stumpflite (PtSb), (10-10) face, 14.6 Å thin film by vdW-DF-C09 -> workfunction 4.6 eV
PtCdPb (P4/nmm), (1 0 0) face, 7.1 Å thin film by PBE -> workfunction 4.0 eV
TiTaSi2 (Immm), (1 0 0) face, 7.1 Å thin film by PBE -> workfunction 4.0 eV
Ti2BC, slab model of the (100) surface, ca. 9 Å thick, in the ordered crystal's own setting by r2SCAN -> workfunction 3.1 eV
zirconium(III) nitride (ZrN), slab model of the (10-10) surface, with a thickness of about 8 Å by HSE06 (remark: doubtful: this k-mesh is coarse for a metal) -> workfunction 3.5 eV
tantalum monophosphide (TaP) (P-6m2), (11-20) face, 8.2 Å thin film by LDA -> workfunction 4.5 eV
Ta2CN (Imm2), (1 0 0) face, 4.5 Å thin film by r2SCAN+SOC -> workfunction 4.2 eV
PdPt2Co3O6 (C2/m), (010) surface, 12.7 Å film by PBEsol -> workfunction 4.7 eV
TaNbW2O8 (Cmm2), (0 1 0) face, 7.0 Å thin film by PBE -> workfunction 5.0 eV
Ti2AuCu (P4mm), (1 1 0) face, 6.8 Å thin film by WC -> workfunction 4.2 eV
SiSn (P63/mmc), (11-20) face, 5.7 Å thin film by PBE -> workfunction 4.4 eV
Ag2CuSn (P21/m), (0 1 0) face, 4.5 Å thin film by PBEsol -> workfunction 4.5 eV